C (Fd-3m), interstitial Na at the 30° Shockley partial, Burgers vector 1/6⟨112⟩, line along ⟨110⟩, glide plane (111), core structure: glide set, with its core atoms paired along the line, one defect per 10.1 Å of line / r2SCAN meta-GGA / nearest-neighbor distance of Na at the dislocation core, charge state +1: 1.91 Å / q_Löwdin(Na) at the dislocation core, defect charge q = +1: 0.85 e / lowest-energy site to core center distance (q = +1): 0.1 Å / excess Voronoi volume of its most stable site in the clean dislocation core, for charge state +1: 7.5 %